At the rev-vdW-DF2 level, a bilayer of boron phosphide on WSSe (S-W-Se from the bottom) sliding from AbA Ba to AbA Cb stacking (sites labeled bottom to top, uppercase for anions and lowercase for cations, strained to the same lattice parameter) (remark: not checked against measurements; sensitive to the choice of valence shells) shows an interlayer binding energy (in AbA Cb stacking) of 22.10 meV/Å², a sliding barrier (out of AbA Cb stacking) of 24.12 meV per unit cell, a sliding barrier per area (out of AbA Cb stacking) of 2.685 meV/Å², a sliding barrier (out of AbA Ba stacking) of 0.61 meV per unit cell and a peak interlayer shear stress (out of AbA Cb stacking) of 508 MPa.

At the optB86b-vdW level, an antiparallel bilayer of CdCl2 on HfSe2 sliding from AbC AcB to AbC BaC stacking (sites lettered from the bottom, anions in capitals, strained to a common lattice) (remark: not checked against measurements; sensitive to the choice of valence shells) shows an E_b (AbC AcB stacking) of 17.94 meV/Å^2, an interlayer sliding energy barrier E_b from AbC AcB stacking order of 16.83 meV per unit cell, an areal energy barrier to sliding, leaving the AbC AcB stacking configuration of 1.376 meV/Å^2, an interlayer sliding energy barrier E_b from AbC BaC stacking order of 8.78 meV per unit cell and an interlayer shear strength τ_s out of AbC AcB stacking of 296 MPa.

At the optB86b-vdW level, few-layer WS2 (N = 4) with AbA BaB AbA BaB stacking order (stacking sequence read from the bottom up, capital letters denote anions) (remark: not checked against measurements; this method probably binds layers somewhat too strongly) shows an interlayer binding energy E_b per interface of 25.36 meV/Å^2.

According to r²SCAN+rVV10, the ZrSSe-on-ZrSe2 bilayer, with the ZrSSe layer ordered Se-Zr-S upward, going from AbC AbC to AbC BcA stacking by sliding (sites labeled bottom to top, uppercase for anions and lowercase for cations, strained to the same lattice parameter) (remark: not checked against measurements) has a binding energy between the layers in AbC AbC stacking of 17.80 meV/Å^2, a sliding energy barrier from AbC AbC stacking of 30.88 meV per unit cell, a ΔE_b/A for sliding out of AbC AbC stacking of 2.520 meV/Å^2, a ΔE_slide out of AbC BcA stacking of 3.81 meV per unit cell and a max. interlayer shear stress τ_max leaving AbC AbC stacking order of 470 MPa.